First-principles data

When Mn₂ScSbO₆ (R3, rhombohedral) is calculated with MACE-MPA-0 (machine-learned potential) (remark: not the ground state), the average volume per atom is 12.3 Å³ per atom. We ran r2SCAN+rVV10 on ZnGeN2 (P-6m2) (remark: doubtful: the k-mesh, or the interpolation on it, may be too coarse) and found that its density of electronic states g(E) within roughly 0.2 eV on either side of the Fermi level is 0.320 states/eV per atom. When In3AsSb2 (I-4m2) (+0.75% biaxial strain in the (100) plane) is calculated with MACE-MPA-0 (machine-learned potential), the average volume per atom is 34.2 Å³ per atom. We ran DFT-PBEsol on RhNiAl2 (P4/mmm) (-1.2% biaxial strain in the (001) plane) and found that its density of electronic states g(E) within roughly 0.2 eV on either side of the Fermi level is 0.389 states/eV per atom, its Fermi velocity averaged over the Fermi surface is 5.079 10⁵ m/s, its strain energy is 2.022 meV per atom and its half-trace of the in-plane stress tensor (compression negative) is -2.367 GPa. We ran DFT-r2SCAN on AuFeOTe (Cmme) and found that its density of electronic states g(E) within roughly 0.4 eV on either side of the Fermi level is 0.593 states/eV per atom and its largest atomic spin magnetic moment is 3.405 μB. When MnSe₂O₆ (P2₁/c, monoclinic) (+3% uniaxial strain along [001]) is calculated with DFT-PBEsol, the average volume per atom is 13.7 Å³ per atom. We ran TPSS on alpha-quartz SiO₂ (remark: doubtful: it includes the strain energy of another functional's geometry) and found that its energy per atom referenced to the C2/c structure is 12.08 meV per atom. We ran DFT-PBEsol on HfTa₅C₆ (hafnium tantalum carbide) (P3̄m1, trigonal) and found that its average volume per atom is 11.1 Å³ per atom. When ZnS (zinc sulfide) (P6₃mc, hexagonal) (+2.25% shear strain between [1-100] and [0001]) is calculated with DFT-PBE, the strain energy is 0.918 meV per atom and the shear component of the stress tensor is 0.648 GPa. We ran SevenNet-l3i5 (machine-learned potential) on B1 CeN (remark: without LO-TO splitting) and found that its highest optical phonon frequency at Γ is 189 cm^-1. We ran DFT-PBE on Ni₂NBr (P3m1, trigonal) and found that its crystal density is 6.025 g/cm³, its mean nearest-neighbor separation is 1.988 Å, its unit-cell edge length a is 3.292 Å, its unit cell dimension c is 6.203 Å and its mean first-shell distance ⟨R⟩ for the Ni site is 1.868 Å. We ran PET-MAD-S 1.6 (machine-learned potential) on W₂SeTe₃ (P3̄m1, trigonal) (remark: doubtful: it includes the strain energy of another functional's geometry) and found that its total energy with respect to the P3m1 configuration with 7% unlike-atom pairs is -0.670 meV per atom.